DFT results

La2O3 (P-3m1), A-type structure, in shear on (10-11) along [-12-10], other stresses relaxed by GGA-PBEsol (remark: the same calculation in r2SCAN missed its lab check; the indices depend on the axes' setting, which may be turned 180° about c from the usual one) => τ_ideal (true shear stress, first peak) 4.60 GPa
Al (Fm-3m, #225), (111)[11-2] shear at a constant hydrostatic pressure of 4 GPa, other stress components relaxed, stress and strain relative to the hydrostatic state by RPBE (remark: not checked against measurements; in r2SCAN an instability sets in before the peak) => τ_ideal (true shear stress, first peak) 3.75 GPa, γ_eng at τ_peak 19.3 %
MoSi2 (I4/mmm, #139), C11b-type, sheared along [100] on the (010) plane, remaining stresses relaxed to zero by GGA-PBEsol (remark: the same calculation in r2SCAN missed its lab check; in r2SCAN an instability sets in before the peak) => τ_ideal (true shear stress, first peak) 35.3 GPa
ZnO (P63mc), wurtzite structure, in shear on (0001) along [2-1-10], other stresses relaxed by RPBE (remark: the same calculation in r2SCAN missed its lab check) => τ_ideal (true shear stress, first peak) 7.25 GPa